Computed values

Within transition-state theory on r2SCAN+rVV10, the reaction [C4H9O3P]H* + MoO2Cl2 → [C4H9O3P]MoO2Cl* + HCl at a full inhibitor layer of butylphosphonic acid (bound by BuPO3H2 + OH* → PC4H10O3* + H2O; 4.7 per nm²) on amorphous Ta2O5 with 4.7 OH per 100 Å² of surface (1.27 nm² periodic slab, gas held at 10 Pa) (remark: not checked against measurements; one patch of a glass that a learned potential made; the slab has a lower form; with estimated vibrations) is found to have an Arrhenius activation energy for reaction from the adsorbed state (400 °C) of 0.98 eV, a log10 of the prefactor of the reaction from the adsorbed state in s⁻¹ at 400 °C of 12.6, a lg(k/s⁻¹) for the reaction starting from the adsorbed state, 400 °C of 5.2, a log10 of the rate constant of the reverse reaction in s⁻¹ at 400 °C of 12.4 and a base-10 logarithm of the reactive sticking coefficient, 400 °C of -8.7.
An H atom (of a hydroxyl; nearest O at 0.971 and 2.18 Å; its O has Zn at 2.05 Å (which has 4 O), In at 2.10 Å (6 O), In at 2.54 Å (6 O)) at interstitial H (charge +1; as a hydroxyl; nearest metals Zn at 2.2 Å, Zn at 2.5 Å, In at 2.6 Å, In at 2.7 Å and Ga at 2.9 Å) in amorphous multicomponent oxide with In, Ga and Zn cations in a mole ratio of 5:1:6 was studied in DFT (r2SCAN) (remark: such values missed their lab check, which had only other elements; a learned potential made the glass), where its quadrupolar coupling C_Q(²H) equals 0.283 MHz and its EFG asymmetry parameter η equals 0.01.
Within DFT (r2SCAN), an H atom (of a hydroxyl; nearest O at 0.998 and 1.67 Å; its O has Ga at 1.85 Å (which has 4 O), In at 2.15 Å (3 O)) at interstitial H (charge -1; as a hydroxyl; nearest metals Ga at 2.5 Å, Zn at 2.5 Å, In at 2.7 Å, Zn at 3.0 Å and In at 3.1 Å) in a-InGaZnO4 (low density, 5.24 g/cc) (remark: such values missed their lab check, which had only other elements; a learned potential made the glass; it may ionize in a larger cell; metals trap two of the electrons, and in HSE06 such forms are almost never as stable as charge +1; includes a lasting rearrangement of the glass) is found to have a quadrupolar coupling C_Q(²H) of 0.197 MHz and an EFG asymmetry parameter η of 0.13.
Within r2SCAN-D4//ωB97X-D3(BJ), the gas-phase ion-pair formation e⁻ + BMe(NEtMe) → BMe⁺ + NEtMe⁻ + e⁻ (remark: not checked against measurements) is found to have a thermodynamic threshold (T = 0 K) of 12.15 eV.
the reaction HCN* → CH* + N* on Ni(111) was studied in r2SCAN+rVV10//rev-vdW-DF2 (remark: the same calculation in rev-vdW-DF2 missed its lab check), where its Ea from the adsorbed reactant equals 1.43 eV and its transition-state energy referenced to the vapour-phase reactant equals -0.49 eV.
SiH2 on the (211) surface of rhodium was studied in optB88-vdW//rev-vdW-DF2 (remark: the same calculation in rev-vdW-DF2 missed its lab check; some starts fell apart, so it may be short-lived), where its formation energy referenced to gas-phase SiH4 and H2 equals -1.97 eV.
Within optB88-vdW//rev-vdW-DF2, Ti(CH3C(CH2)CH3)CpCl2 adsorbed on Al-terminated γ-TiAl(110) (remark: the same calculation in rev-vdW-DF2 missed its lab check) is found to have a formation energy relative to Ti(s), CH4(g), HCl(g) and H2(g) of 4.13 eV.
Within optB88-vdW//r2SCAN+rVV10, the reaction [C2H3O2]* + HfCl4 → Cl* + [C2H3O2]HfCl3* at a full inhibitor layer of acetic acid (bound by AcOH + OH* → C2H3O2* + H2O; 6.7 per nm²), less one molecule per cell, on amorphous HfO2 with 6.7 OH per nm² (1.19 nm² cell) (remark: not checked against measurements; in the adsorbed product the ligand only bridges to the surface; one patch of a glass that a learned potential made) is found to have an energy of the adsorbed products relative to the separated reactants of -1.46 eV.
Within transition-state theory with Eckart tunneling on PBE0-D3(BJ)//ωB97X-D3(BJ), the gas-phase reaction H2O + Si(NH2)(OSiH3)3 → NH3 + Si(OH)(OSiH3)3 (second reactant: a molecular model of an amino group on oxide; surface modeled: silicon oxynitride) (remark: not checked against measurements) is found to have a log₁₀[k∞(100 °C)/(cm³ molec⁻¹ s⁻¹)] of -27.6, a log₁₀[k∞(200 °C)/(cm³ molec⁻¹ s⁻¹)] of -25.0, a log₁₀[k∞(300 °C)/(cm³ molec⁻¹ s⁻¹)] of -23.2 and a log₁₀[k∞(400 °C)/(cm³ molec⁻¹ s⁻¹)] of -22.0.
Within r2SCAN+rVV10, zinc blende AlN with Sc on 8.33% of the cation sites (stress-free, one quasi-random Al44Sc4N48 cell) is found to have a lattice parameter a of 4.407 Å.
CH3CH2CH2CH adsorbed on the Al/Sc-terminated Al3Sc(111) surface was studied in optB88-vdW//rev-vdW-DF2 (remark: the same calculation in rev-vdW-DF2 missed its lab check), where its formation energy referenced to gas-phase CH4 and H2 equals 2.09 eV.
(3-aminopropyl)triethoxysilane adsorbed on Ru(0001), with a quarter layer of O in hcp hollows (2×2) (coverage 0.57 per nm², intact) was studied in rev-vdW-DF2 (remark: not checked against measurements), where its adsorption energy, negative when adsorption is favourable equals -2.41 eV.
Within r2SCAN+rVV10//rev-vdW-DF2, adsorbed SiH2N(CH3)2 on the Ru/Si-terminated (110) surface of CsCl-type RuSi (remark: the same calculation in rev-vdW-DF2 missed its lab check) is found to have a ΔE_form (ref. CH4(g), NH3(g), SiH4(g), H2(g)) of -0.22 eV.
Within LAK on r2SCAN geometries, an H atom (of a hydroxyl; nearest O at 0.989 and 1.72 Å; its O has Ga at 1.86 Å (which has 4 O), Ga at 1.96 Å (5 O)) at interstitial H (charge -1; as a hydroxyl; nearest metals Ga at 2.4 Å, Ga at 2.4 Å, Ga at 2.4 Å, Ga at 2.5 Å and Ga at 2.8 Å) in amorphous In-Ga-Zn oxide (In:Ga:Zn = 1:4:1) (remark: such values missed their lab check, which had only other elements; a learned potential made the glass; it may ionize in a larger cell; metals trap two of the electrons, and in HSE06 such forms are almost never as stable as charge +1) is found to have a quadrupolar coupling C_Q(²H) of 0.211 MHz and an EFG asymmetry parameter η of 0.11.
An F atom (bonded to 3 W of the surface) of reacted HF (split into F (on W) and H (on W)) on uncovered (110) face of tungsten (coverage = 0.88/nm2) was studied in RPBE ΔSCF on r2SCAN+rVV10 geometries (remark: its lab check passed, but had no case like this; other products may be lower), where its Fermi-referenced F 1s XPS binding energy calibrated to a single measured peak equals 684.80 eV.
Sn_In in zinc blende InP in F-43m (charge state +1, free-carrier scattering neglected, defect concentration 1 × 10²⁰ cm⁻³) was studied in HSE06 (partly with r2SCAN force constants) + T-matrix and Boltzmann transport (remark: the same calculation in r2SCAN missed its lab check on dopants that give free carriers), where its lattice thermal conductivity at 300 K with defect scattering from the mass difference only equals 71.4 W/m-K.
an isolated pair of neutral Li and K atoms (lowest electronic state found, relative to the separate atoms) was studied in scalar-relativistic MP2 (remark: not checked against measurements), where its E_int at R = 0.6 Å equals 117.9 eV, its E_int at R = 0.7 Å equals 79.28 eV, its E_int at R = 0.8 Å equals 55.30 eV, its E_int at R = 0.9 Å equals 38.55 eV, its E_int at R = 1 Å equals 26.60 eV and its E_int at R = 1.1 Å equals 18.27 eV.
Within PBEsol at r2SCAN's lattice, the F_i–F_O pair in alpha-quartz SiO2 in P3_221 (charge 0, C1 symmetry, local vibrational mode: the 2nd highest of 2, in a phonon gap) (remark: its lab check passed, but had no case like this; may lie within the host's longitudinal optical band) is found to have a ν_harm of 881 1/cm.
Within DFT (r2SCAN), interstitial C at the coincidence interface of NiAl(110) with O-terminated α-quartz SiO2(0001) (1 solute per 1.74 nm², 15:8 surface unit cell match, twist angle 30°, SiO2 strain 2.9% and 0.8%) (remark: not checked against measurements; an idealized interface, with no sites tried inside the SiO2; the partner has distorted; the conductor would break within itself first; the fracture surfaces are metastable; the bare oxygen-rich face may have a lower form) is found to have a free-surface segregation energy from an interstitial site in bulk NiAl (negative if bound), solute on the NiAl fracture surface of -2.68 eV.
Within RPBE//PBE0-D3(BJ), the gas-phase reaction CH3CCH → CH2CCH + H is found to have a reaction enthalpy at 298 K of 347.2 kJ/mol.
Al at the coincidence-lattice interface between Rh(111) and Si-terminated 3C-SiC(111) (1 solute per 0.75 nm², 4:3 surface unit cell match, twist angle 30°, SiC strain 0.7% and 0.7%) was studied in DFT (PBEsol) (remark: the same calculation in r2SCAN missed its lab check; an idealized interface, with no sites tried inside the SiC; the conductor would break within itself first), where its Rice-Wang change in work of separation per solute atom, solute on the Rh fracture surface (negative if embrittling) equals -0.18 eV.
Within DFT (PBEsol), Ge-doped monoclinic ZrO2 (P21/c) with 3.12% of cation sites doped and uncompensated O vacancies on 3.12% of O sites (no applied stress, one SQS realization with cell contents Zr31GeO62) (remark: not checked against measurements) is found to have a mean static dielectric constant at fixed strain of 20.6, a ⟨ε∞⟩ of 5.59, a smallest principal value of εr^S (static) of 17.2, an intermediate principal static dielectric constant at constant strain of 21.2 and a largest principal static dielectric constant at fixed strain of 23.3.
an isolated pair of neutral V and Au atoms (lowest electronic state found, the interaction energy over the bare nuclei's repulsion) was studied in scalar-relativistic r2SCAN (remark: not checked against measurements; r2SCAN's free V atom has a configuration that isn't the lowest in CCSD(T)), where its interatomic screening function at 1 Å separation equals 0.00594, its interatomic screening function at 1.1 Å separation equals 0.00408, its interatomic screening function at 1.2 Å separation equals 0.00280, its interatomic screening function at 1.3 Å separation equals 0.00192, its interatomic screening function at 1.4 Å separation equals 0.00130 and its interatomic screening function at 1.5 Å separation equals 0.000855.
Within r2SCAN+rVV10, cation-deficient rocksalt GaN with 12.5% Hf and 4.17% compensating vacancies on the cation sublattice (no applied stress, one SQS realization with cell contents Ga40Hf6N48) (remark: not checked against measurements) is found to have a lattice parameter a of 4.273 Å.